DFT results

(100) SnGeSi4 surface (Imm2, #44), slab thickness 8.1 Å, H-passivated by revPBE => calculated minimum direct energy gap 0.975 eV
GeSi2N4 (Pm, #6) by DFT-PBEsol => E_form -0.9 eV atom⁻¹
Nb2CS2, Sb-for-S substitution in a sheet, Sb doping level: 12.5% by DFT-PBEsol => height difference Δz between the highest and lowest atoms 6.156 Å, average distance from the impurity site to the 3 nearest atoms 2.896 Å, relative change in area per atom -0.199 %
MgSb2 (P21/m), (001) surface, 8.4 Å film by DFT-PBEsol => density of states N(E) averaged over approximately EF ± 0.2 eV 0.401 states/eV per atom
Ti2SeS (Imm2), (100) surface, 4.9 Å film by rev-vdW-DF2 => calculated Eg 0.0 eV
IrO2 (P42/mnm, #136), neutral vacancy on the Ir sublattice, 24 atoms per supercell by DFT-PBE => density of states N(E) averaged over approximately EF ± 0.4 eV 0.536 states/eV per atom
(010) ordered AlP0.25As0.25Sb0.5 surface (Cm, #8), slab thickness = 8.3 Å by DFT-HSE06 => E_vac − E_VBM 5.5 eV
(010) In3Sn surface (Cm, #8), slab thickness = 11.0 Å by r²SCAN+D3(BJ)+SOC (remark: doubtful) => density of states N(E) averaged over approximately EF ± 0.2 eV 0.221 states/eV per atom
ordered Al1.5Ga0.5O3 (R3, #146) by DFT-PBEsol => Γ-point frequency of the computational cell's topmost phonon branch 716.3 cm^-1, mixing enthalpy with respect to R-3c Al2O3 and R-3c Ga2O3 4.701 meV/atom
Pb2SeSO6 (Pm, #6) by r²SCAN+rVV10 => calculated Eg 3.4 eV
Si2N2O, (010) film, about 8 Å thick, with P for the outermost N by r²SCAN+D3(BJ) => CBM depth below vacuum 3.7 eV
(10-10) FeCo2Si6 surface (P-3m1, #164), slab thickness = 13.0 Å by DFT-PBEsol (remark: doubtful) => surface energy γ 2.1 J m⁻²
B33 ZrNi (Cmcm), (001) surface, 10.2 Å film by DFT-PBE => surface energy γ 1.9 J m⁻²
AlNbAs2Br2 (Pm, #6) by PBE+D3(BJ) => cell volume per atom 24 Å3/atom
Tl (P63/mmc, #194), neutral O interstitial defect, biaxially strained by -1% in the (0001) plane, supercell of 36 atoms, pure-element chemical potentials by DFT-r2SCAN => defect formation enthalpy ΔHf -1.1 eV
(110) TiWRu2 surface (P4/mmm, #123), slab thickness = 6.3 Å by DFT-PBE => surface energy γ 2.4 J m⁻²
(11-20) HgSnN2 surface (P3m1, #156), slab thickness = 5.3 Å by DFT-PBEsol => CBM depth below vacuum 5.0 eV
(010) Hf2CN surface (Pmmn, #59), slab thickness = 4.6 Å by DFT-PBEsol => E_vac − EF 2.6 eV
(100) Sr2ZrSnO6 surface (P4/mbm, #127), slab thickness = 11.6 Å by DFT-r2SCAN => CBM depth below vacuum 3.3 eV
(111) Au surface, slab thickness = 7.1 Å by MS2 => E_vac − EF 5.3 eV; vs expt.: work function = 5.33 eV (single crystal, (111) face, recommended from several methods)
NbN (P-3m1, #164), Cl-for-N substitution, 1/18 substitution by AM05 => density of states N(E) averaged over approximately EF ± 0.4 eV 0.342 states/eV per atom
low cristobalite (SiO2), (001) surface plane, slab thickness = 5.3 Å by PET-MAD-S 1.6 (machine-learned potential) => surface energy γ 2.2 J m⁻²; vs expt.: SiO2 (phase not stated): mean surface energy = 0.307 J/m² (silica)
ordered Ba0.25Sr0.75ZrO3 (Pm, #6) by SevenNet-l3i5 (machine-learned potential) => cell volume per atom 15 Å3/atom
SnGe2N4 (P21/m, #11) by DFT-PBE (remark: doubtful: it includes the strain energy of another functional's geometry) => mixing enthalpy with respect to P63/m Ge3N4 and P63/m Sn3N4 35.65 meV/atom
HfO2 (Pca21), (100) surface, 7.9 Å film by PW91 => E_vac − E_VBM 7.0 eV
ordered In0.2Ga0.4Al0.4Sb (Cm, #8) by PET-OMat-S (machine-learned potential) => E_form -0.1 eV atom⁻¹
(11-20) SnGe2S3 surface (P3m1, #156), slab thickness = 5.8 Å by DFT-HSE06 => calculated minimum direct energy gap 1.093 eV
rock-salt InN (Fm-3m), (110) surface, 6.7 Å film by DFT (LDA) (remark: doubtful: it includes the strain energy of another functional's geometry) => surface energy γ 1.7 J m⁻²
ordered In0.5Ga0.5Sb (Pmn21, #31) by DFT-PBE => bulk modulus B 40 GPa
(010) ordered WGe0.5Si1.5 surface (Amm2, #38), slab thickness = 9.2 Å by DFT-r2SCAN (remark: doubtful) => density of states N(E) averaged over approximately EF ± 0.2 eV 0.426 states/eV per atom
La2Si3O9 (P63/m, #176) by DFT-r2SCAN (remark: doubtful: it includes the strain energy of another functional's geometry) => E_form -3.4 eV atom⁻¹
CoPd2Ni3 (Amm2, #38) by DFT-PBE => length of lattice vector a 3.752 Å, unit-cell parameter b 3.748 Å, c 10.66 Å, mass density 9.920 g/cm3, average nearest-neighbor distance 2.507 Å, minimum nearest-neighbour distance 2.433 Å